Calculated properties

Task: estimate the r2SCAN on HSE06 geometries result for a substitutional Mo impurity at the Ge site in argutite (germanium oxide) (charge +1, spin 1/2, about D2h symmetry, nucleus: Mo with 6 O at 1.92 to 1.94 Å, part of the defect and with the most spin) (remark: not checked against measurements; the sign means little, as η is near 1).
Answer: eQV_zz/h for ⁹⁵Mo -6.14 MHz